crystal & symmetry & system & method & remark & result \\
\hline
FePd$_2$Cu & No. 123 & neutral Pd vacancy (VPd), 32-atom supercell & r2SCAN meta-GGA & - & DOS within ~0.4 eV of E$_F$ 0.595 states/eV per atom; spin polarization around the Fermi energy -56.12 %; M$_{tot}$ per cell 29.76 μ_B; largest local magnetic moment (spin contribution) 3.377 μ_B \\
TaPt$_2$S$_3$Se$_3$ & No. 156 & neutral Pt vacancy (VPt) (site 2 of 2), 36-atom supercell & HSE06+D3(BJ) & - & DOS within ~0.4 eV of E$_F$ 0.186 states/eV per atom \\
Ta9Zn2Pd25 & C2 & far pair & r2SCAN+SOC & - & DOS within ~0.4 eV of E$_F$ 0.419 states/eV per atom \\
TiMo7N8 & P-6m2 & C substituting for N (site 4 of 4), 3.12% C & HSEsol & - & DOS within ~0.4 eV of E$_F$ 0.341 states/eV per atom \\
TiMo$_3$C$_2$N$_2$ & No. 187 & neutral Mo vacancy (VMo) (next to 3 C and 3 N), 32-atom supercell & r2SCAN meta-GGA & - & DOS within ~0.4 eV of E$_F$ 0.386 states/eV per atom \\
Fe$_6$Co$_5$Pd & No. 164 & Mn substituting for Co (MnCo) (site 3 of 3), sublattice concentration 1/15 & DFT (PBEsol) & - & DOS within ~0.4 eV of E$_F$ 0.900 states/eV per atom; spin polarization around the Fermi energy -53.70 %; M$_{tot}$ per cell 77.04 μ_B; largest local magnetic moment (spin contribution) 2.813 μ_B \\
IrCo$_2$Ga & No. 216 & - & r2SCAN meta-GGA & - & DOS within ~0.4 eV of E$_F$ 0.726 states/eV per atom; spin polarization around the Fermi energy -57.72 %; largest local magnetic moment (spin contribution) 1.951 μ_B \\
CuAl2-type Ta$_2$Ni & No. 140 & - & optB88-vdW & - & DOS within ~0.4 eV of E$_F$ 0.951 states/eV per atom \\
MnGaSi & No. 139 & neutral Ga vacancy (VGa), 30-atom supercell & DFT (PBEsol) & - & DOS within ~0.4 eV of E$_F$ 0.689 states/eV per atom \\
Ca$_3$LaPt$_8$ & No. 156 & - & MGGAC & - & DOS within ~0.4 eV of E$_F$ 0.515 states/eV per atom \\
Hf$_4$AlP & No. 97 & Ti substituting for Hf (TiHf), sublattice concentration 1/16 & optPBE-vdW & - & DOS within ~0.4 eV of E$_F$ 0.516 states/eV per atom \\
Sc$_4$HfN$_4$ & No. 87 & Zr substituting for Hf (ZrHf), sublattice concentration 1/4 & DFT (PBEsol) & - & DOS within ~0.4 eV of E$_F$ 0.321 states/eV per atom \\
YCu2Bi2Te2O4 & I4/mmm & neutral Bi vacancy, 33-atom cell & rVV10 & - & DOS within ~0.4 eV of E$_F$ 0.431 states/eV per atom \\
Pt2NiCu2Al7 & Cm & - & DFT (PBEsol) & - & DOS within ~0.4 eV of E$_F$ 0.417 states/eV per atom; arithmetic mean of the Voigt and Reuss shear moduli 29.57 GPa; Hill Young's modulus E$_H$ 82.13 GPa; VRH Poisson's ratio 0.389 \\
Sn$_6$Sb$_2$TeSe$_3$ & No. 2 & P substituting for Se (PSe) (site 2 of 2), sublattice concentration 1/9 & DFT (PBEsol) & - & DOS within ~0.4 eV of E$_F$ 0.471 states/eV per atom \\
In$_4$GaAlSb$_6$ & No. 5 & Sn substituting for In (SnIn) (site 1 of 4), sublattice concentration 1/12 & HISS & - & DOS within ~0.4 eV of E$_F$ 0.342 states/eV per atom \\
Hf$_4$Zr$_3$C$_2$N$_5$ & No. 1 & neutral Zr vacancy (VZr) (site 1 of 3), 42-atom supercell & HSEsol & - & DOS within ~0.4 eV of E$_F$ 0.204 states/eV per atom \\
TaRhZn2 & Cmm2 & - & vdW-DF-cx & - & DOS within ~0.4 eV of E$_F$ 0.465 states/eV per atom \\
Ti$_3$Nb$_3$Ta$_2$C$_6$ & No. 6 & - & r2SCAN meta-GGA & - & DOS within ~0.4 eV of E$_F$ 0.390 states/eV per atom; alloy formation enthalpy from the Cmcm parent compounds Ti$_3$TaC$_3$ and Nb$_3$TaC$_3$ -14.98 meV/atom \\
rutile-type iridium oxide & - & - & OFR2 & - & DOS within ~0.4 eV of E$_F$ 0.478 states/eV per atom \\
MgIn$_2$Ga$_9$ & No. 123 & Ge substituting for In (GeIn), sublattice concentration 1/8 & r2SCAN meta-GGA & doubtful: it relaxed to a cell whose proportions differ from the given one's by over 8% & DOS within ~0.4 eV of E$_F$ 0.384 states/eV per atom \\
SrPt$_3$P & No. 12 & Al substituting for Pt (AlPt) (12-fold site), sublattice concentration 1/18 & r2SCAN meta-GGA & - & DOS within ~0.4 eV of E$_F$ 0.371 states/eV per atom \\
AlB2-type vanadium diboride & No. 191 & Lu substituting for vanadium (Lu$_\text{V}$), sublattice concentration 1/8 & TM & - & DOS within ~0.4 eV of E$_F$ 0.381 states/eV per atom \\
TaMo2CN2 & P-6m2 & - & rev-vdW-DF2 & - & DOS within ~0.4 eV of E$_F$ 0.312 states/eV per atom \\
La2Zn2In3 & P21/m & Ga substituting for Zn, 1 in 8 & r2SCAN meta-GGA & doubtful: the average over energy may be far from the value at the Fermi level itself, and can even change the other way & DOS within ~0.4 eV of E$_F$ 0.381 states/eV per atom \\
Zr$_3$Ta$_4$C$_7$ & No. 12 & Hf substituting for Zr (HfZr) (site 1 of 2), sublattice concentration 1/9 & r2SCAN meta-GGA & - & DOS within ~0.4 eV of E$_F$ 0.251 states/eV per atom \\
UPt$_4$B & No. 191 & Cu substituting for Pt (CuPt) (next to 2 B), 12.5% Cu-doped & AM05 & - & DOS within ~0.4 eV of E$_F$ 1.501 states/eV per atom; spin polarization around the Fermi energy 72.16 %; M$_{tot}$ per cell 4.134 μ_B; largest local magnetic moment (spin contribution) 2.072 μ_B \\
Sc$_2$IrAg & No. 123 & Co substituting for Ir (CoIr), sublattice concentration 1/8 & DFT (PBEsol) & - & DOS within ~0.4 eV of E$_F$ 0.646 states/eV per atom \\
MgTiZn & No. 129 & Ca substituting for Mg (CaMg), sublattice concentration 1/8 & r2SCAN meta-GGA & - & DOS within ~0.4 eV of E$_F$ 0.696 states/eV per atom \\
Ta$_3$Nb$_4$C$_7$ & No. 166 & - & vdW-DF2 & - & DOS within ~0.4 eV of E$_F$ 0.351 states/eV per atom \\
LaCo$_{12}$B$_6$ & No. 166 & neutral interstitial H atom (H$_\text{i}$), 38-atom supercell & r2SCAN meta-GGA & - & DOS within ~0.4 eV of E$_F$ 0.625 states/eV per atom; spin polarization around the Fermi energy -29.48 %; M$_{tot}$ per cell 18.62 μ_B; largest local magnetic moment (spin contribution) 1.412 μ_B \\
Y$_{10}$Ga$_3$Bi$_3$ & No. 189 & Lu substituting for Y (LuY) (next to 3 Bi, 2 Ga and 10 Y), sublattice concentration 1/20 & SOGGA11 & - & DOS within ~0.4 eV of E$_F$ 0.697 states/eV per atom \\